Calculated properties

We ran r2SCAN-D4//rev-vdW-DF2 on solid Mo(C6H9N2O)2O2 (C6H9N2O has SMILES CC(C)([O-])n1cccn1) (molecular crystal, space group Cc, 2 formula units per primitive cell) (remark: the same calculation in rev-vdW-DF2 missed its lab check on differences between like compounds) and found that its static-lattice sublimation energy is 147.6 kJ mol⁻¹, its latent heat of sublimation at 298 K, estimated by subtracting 2RT from the static energy is 142.7 kJ mol⁻¹ and its D4 dispersion contribution to the static sublimation energy is 71.3 kJ mol⁻¹.
When solid Mo(C4H7)(C5H5)(CO)2 (C4H7 has SMILES C=C([CH2-])C) (hypothetical molecular crystal isostructural with its chromium counterpart, space group P21/c, 4 formula units per primitive cell) is calculated with r2SCAN-D4//rev-vdW-DF2 (remark: the same calculation in rev-vdW-DF2 missed its lab check on differences between like compounds), the static-lattice sublimation energy is 94.6 kJ mol⁻¹, the latent heat of sublimation at 298 K, estimated by subtracting 2RT from the static energy is 89.7 kJ mol⁻¹ and the D4 dispersion contribution to the static sublimation energy is 52.0 kJ mol⁻¹.
When the sublimation 1/2 Sb2Cl10(s) → Cl5Sb(g) (SMILES [Cl][Sb-]1([Cl])([Cl])([Cl])[Cl+][Sb-]([Cl])([Cl])([Cl])([Cl])[Cl+]1) (molecular solid crystallizing in P21/c, primitive cell containing 4 formula units) is calculated with r2SCAN-D4//rev-vdW-DF2 (remark: the same calculation in rev-vdW-DF2 missed its lab check on differences between like compounds), the static-lattice sublimation energy is 67.6 kJ mol⁻¹ and the molar enthalpy of sublimation at T = 298 K is 62.7 kJ mol⁻¹.
When solid Hf(C11H19O4)2(NEt2)2 (C11H19O4 has SMILES CC(C)(C)OC(=O)C=C([O-])OC(C)(C)C) (disordered molecular crystal modeled as ordered, space group P-1, 4 formula units in the primitive cell) is calculated with rev-vdW-DF2 (remark: this method missed its lab check on differences between like compounds; this functional's sublimation energies depend on the pseudopotentials), the static-lattice sublimation energy is 172.0 kJ mol⁻¹, the latent heat of sublimation at 298 K, estimated by subtracting 2RT from the static energy is 167.0 kJ mol⁻¹, the negative of the intermolecular lattice energy is 173.6 kJ mol⁻¹ and the conformational energy change from the in-crystal to the relaxed gas-phase geometry is -1.7 kJ mol⁻¹.
We ran rev-vdW-DF2 on the sublimation Sn3(Me)6S3(s) → Sn3(Me)6S3(g) (molecular crystal, space group P43212, 4 formula units per primitive cell) (remark: this method missed its lab check on differences between like compounds; this functional's sublimation energies depend on the pseudopotentials) and found that its static-lattice sublimation energy is 118.9 kJ mol⁻¹, its latent heat of sublimation at 298 K, estimated by subtracting 2RT from the static energy is 114.0 kJ mol⁻¹, its negative of the intermolecular lattice energy is 145.0 kJ mol⁻¹ and its conformational energy change from the in-crystal to the relaxed gas-phase geometry is -26.1 kJ mol⁻¹.
When solid Mo(dmamp)2(NtBu)2 (hypothetical molecular crystal isostructural with its tungsten counterpart, space group P-1, 2 formula units per primitive cell) is calculated with r2SCAN+rVV10//rev-vdW-DF2 (remark: the same calculation in rev-vdW-DF2 missed its lab check on differences between like compounds), the static-lattice sublimation energy is 134.3 kJ mol⁻¹ and the latent heat of sublimation at 298 K, estimated by subtracting 2RT from the static energy is 129.3 kJ mol⁻¹.
When solid B3N3H6 (SMILES B1NBNBN1) (P43212 molecular crystal, primitive cell of 4 formula units) is calculated with r2SCAN+rVV10//rev-vdW-DF2 (remark: the same calculation in rev-vdW-DF2 missed its lab check on differences between like compounds), the static-lattice sublimation energy is 57.6 kJ mol⁻¹ and the molar enthalpy of sublimation at T = 298 K is 53.0 kJ mol⁻¹.
We ran rev-vdW-DF2 on solid W(C5Me5)(C4H6)(NO) (C4H6 has SMILES C=CC=C) (hypothetical molecular crystal isostructural with its molybdenum counterpart, space group P21/c, 4 formula units per primitive cell) (remark: this method missed its lab check on differences between like compounds; this functional's sublimation energies depend on the pseudopotentials) and found that its static-lattice sublimation energy is 117.9 kJ mol⁻¹, its latent heat of sublimation at 298 K, estimated by subtracting 2RT from the static energy is 112.9 kJ mol⁻¹, its negative of the intermolecular lattice energy is 122.7 kJ mol⁻¹ and its conformational energy change from the in-crystal to the relaxed gas-phase geometry is -4.9 kJ mol⁻¹.
When solid C6H18SSi2 (SMILES C[Si](C)(C)S[Si](C)(C)C) (molecular solid crystallizing in C2/c, primitive cell containing 2 formula units) is calculated with r2SCAN-D4//rev-vdW-DF2 (remark: the same calculation in rev-vdW-DF2 missed its lab check on differences between like compounds), the static-lattice sublimation energy is 68.2 kJ mol⁻¹, the molar enthalpy of sublimation at T = 298 K is 63.6 kJ mol⁻¹ and the D4 dispersion contribution to the static sublimation energy is 47.7 kJ mol⁻¹.
We ran r2SCAN-D4//rev-vdW-DF2 on the sublimation 1/2 Ga2(tBu)2(NEtMe)2Cl2(s) → GaC7ClH17N(g) (molecular crystal, space group P-421c, 4 formula units per primitive cell, hypothetical packing copied from the Al analogue) (remark: the same calculation in rev-vdW-DF2 missed its lab check on differences between like compounds) and found that its static-lattice sublimation energy is 161.2 kJ mol⁻¹ and its latent heat of sublimation at 298 K, estimated by subtracting 2RT from the static energy is 156.2 kJ mol⁻¹.
When solid Zr(C17H33N2Si2)(Me) (C17H33N2Si2 has SMILES CC(C)(C)[N-][Si](C)(C)c1cc[c-]([Si](C)(C)[N-]C(C)(C)C)c1) (molecular solid crystallizing in P21/c, primitive cell containing 4 formula units) is calculated with PBE0-D4//rev-vdW-DF2 (remark: the same calculation in rev-vdW-DF2 missed its lab check on differences between like compounds), the static-lattice sublimation energy is 103.6 kJ mol⁻¹, the latent heat of sublimation at 298 K, estimated by subtracting 2RT from the static energy is 98.6 kJ mol⁻¹ and the D4 dispersion contribution to the static sublimation energy is 122.2 kJ mol⁻¹.
When solid Zn(bipy)(acac)2 (P212121 molecular crystal, primitive cell of 4 formula units) is calculated with PBE0-D4//rev-vdW-DF2 (remark: the same calculation in rev-vdW-DF2 missed its lab check on differences between like compounds), the static-lattice sublimation energy is 172.4 kJ mol⁻¹, the latent heat of sublimation at 298 K, estimated by subtracting 2RT from the static energy is 167.5 kJ mol⁻¹ and the D4 dispersion contribution to the static sublimation energy is 157.9 kJ mol⁻¹.
When the sublimation 1/2 Zn2(C10H24N3O)2(Et)2(s) → ZnC12H29N3O(g) (C10H24N3O has SMILES CN(C)CC([O-])(CN(C)C)CN(C)C) (molecular solid crystallizing in P-1, primitive cell containing 1 formula unit) is calculated with rev-vdW-DF2 (remark: this method missed its lab check on differences between like compounds; this functional's sublimation energies depend on the pseudopotentials), the static-lattice sublimation energy is 131.7 kJ mol⁻¹ and the molar enthalpy of sublimation at T = 298 K is 127.5 kJ mol⁻¹.
When solid Zr(C12H20N)(C7H7) (C12H20N has SMILES CC(C)(C)c1ccc(C(C)(C)C)[n-]1, C7H7 has SMILES C1=CC=C[CH-]C=C1) (molecular solid crystallizing in P21/c, primitive cell containing 4 formula units) is calculated with r2SCAN+rVV10//rev-vdW-DF2 (remark: the same calculation in rev-vdW-DF2 missed its lab check on differences between like compounds), the static-lattice sublimation energy is 127.0 kJ mol⁻¹ and the latent heat of sublimation at 298 K, estimated by subtracting 2RT from the static energy is 122.0 kJ mol⁻¹.
When solid Cu2(C6H8)(hfac)2 (C6H8 has SMILES C=CC#CCC) (molecular crystal, space group Aea2, 4 formula units per primitive cell, an ordered model of a disordered crystal) is calculated with rev-vdW-DF2 (remark: this method missed its lab check on differences between like compounds; this functional's sublimation energies depend on the pseudopotentials), the static-lattice sublimation energy is 139.2 kJ mol⁻¹, the latent heat of sublimation at 298 K, estimated by subtracting 2RT from the static energy is 134.2 kJ mol⁻¹, the negative of the intermolecular lattice energy is 149.4 kJ mol⁻¹ and the conformational energy change from the in-crystal to the relaxed gas-phase geometry is -10.3 kJ mol⁻¹.
We ran PBE0-D4//rev-vdW-DF2 on the sublimation Zn2(C5H15N2Si)2(Et)2(s) → Zn2(C5H15N2Si)2(Et)2(g) (C5H15N2Si has SMILES CN(C)[N-][Si](C)(C)C) (molecular crystal, space group P-1, 1 formula unit per primitive cell, an ordered model of a disordered crystal) (remark: the same calculation in rev-vdW-DF2 missed its lab check on differences between like compounds) and found that its static-lattice sublimation energy is 111.4 kJ mol⁻¹, its latent heat of sublimation at 298 K, estimated by subtracting 2RT from the static energy is 106.5 kJ mol⁻¹ and its D4 dispersion contribution to the static sublimation energy is 125.9 kJ mol⁻¹.
We ran r2SCAN+rVV10//rev-vdW-DF2 on solid Sn(tBu)2(OAc)2 (molecular solid crystallizing in P21/c, primitive cell containing 4 formula units) (remark: the same calculation in rev-vdW-DF2 missed its lab check on differences between like compounds) and found that its static-lattice sublimation energy is 116.5 kJ mol⁻¹ and its latent heat of sublimation at 298 K, estimated by subtracting 2RT from the static energy is 111.6 kJ mol⁻¹.
When solid CCl3F3Si (SMILES FC(F)(F)[Si](Cl)(Cl)Cl) (molecular solid crystallizing in C2/m, primitive cell containing 2 formula units) is calculated with PBE0-D4//rev-vdW-DF2 (remark: the same calculation in rev-vdW-DF2 missed its lab check on differences between like compounds), the static-lattice sublimation energy is 49.3 kJ mol⁻¹, the molar enthalpy of sublimation at T = 298 K is 44.4 kJ mol⁻¹ and the D4 dispersion contribution to the static sublimation energy is 55.3 kJ mol⁻¹.
When solid C2H8GeO (SMILES CO[CH2][GeH3]) (molecular crystal, space group Pna21, 8 formula units per primitive cell, hypothetical packing copied from the Si analogue) is calculated with r2SCAN+rVV10//rev-vdW-DF2 (remark: the same calculation in rev-vdW-DF2 missed its lab check on differences between like compounds), the static-lattice sublimation energy is 50.4 kJ mol⁻¹ and the latent heat of sublimation at 298 K, estimated by subtracting 2RT from the static energy is 45.5 kJ mol⁻¹.
When the sublimation Al3(C4H9O)3Cl6(s) → Al3(C4H9O)3Cl6(g) (C4H9O has SMILES CCCC[O-]) (molecular crystal, space group P-1, 4 formula units per primitive cell, an ordered model of a disordered crystal) is calculated with rev-vdW-DF2 (remark: this method missed its lab check on differences between like compounds; this functional's sublimation energies depend on the pseudopotentials), the static-lattice sublimation energy is 155.9 kJ mol⁻¹, the latent heat of sublimation at 298 K, estimated by subtracting 2RT from the static energy is 150.9 kJ mol⁻¹, the negative of the intermolecular lattice energy is 162.6 kJ mol⁻¹ and the conformational energy change from the in-crystal to the relaxed gas-phase geometry is -6.7 kJ mol⁻¹.
We ran r2SCAN-D4//rev-vdW-DF2 on solid Ru(C6H5O)(C5H5) (C6H5O has SMILES [O-]C=C1C=CC=C1) (molecular crystal, space group P212121, 4 formula units per primitive cell, hypothetical packing copied from the Fe analogue) (remark: the same calculation in rev-vdW-DF2 missed its lab check on differences between like compounds) and found that its static-lattice sublimation energy is 95.9 kJ mol⁻¹, its molar enthalpy of sublimation at T = 298 K is 89.4 kJ mol⁻¹ and its D4 dispersion contribution to the static sublimation energy is 53.0 kJ mol⁻¹.
We ran r2SCAN-D4//rev-vdW-DF2 on bulk solid Ga(C4H10O)Cl3 (C4H10O structure in SMILES: CCOCC) (hypothetical molecular crystal isostructural with its aluminum counterpart, space group P21/c, 4 formula units per primitive cell) (remark: the same calculation in rev-vdW-DF2 missed its lab check on differences between like compounds) and found that its static-lattice sublimation energy is 86.5 kJ mol⁻¹, its molar enthalpy of sublimation at T = 298 K is 82.3 kJ mol⁻¹ and its D4 dispersion contribution to the static sublimation energy is 41.7 kJ mol⁻¹.
When solid Zr(C9H16NO2)2(NEt2)2 (C9H16NO2 has SMILES COCCCN=C(C)C=C(C)[O-]) (molecular solid crystallizing in C2/c, primitive cell containing 2 formula units) is calculated with r2SCAN+rVV10//rev-vdW-DF2 (remark: the same calculation in rev-vdW-DF2 missed its lab check on differences between like compounds), the static-lattice sublimation energy is 169.1 kJ mol⁻¹ and the latent heat of sublimation at 298 K, estimated by subtracting 2RT from the static energy is 164.2 kJ mol⁻¹.
When solid Mo(C16H20)H2 (C16H20 has SMILES CC(C)(c1ccc[cH-]1)C(C)(C)c1ccc[cH-]1) (molecular solid crystallizing in C2/c, primitive cell containing 4 formula units) is calculated with r2SCAN+rVV10//rev-vdW-DF2 (remark: the same calculation in rev-vdW-DF2 missed its lab check on differences between like compounds), the static-lattice sublimation energy is 128.4 kJ mol⁻¹ and the latent heat of sublimation at 298 K, estimated by subtracting 2RT from the static energy is 123.5 kJ mol⁻¹.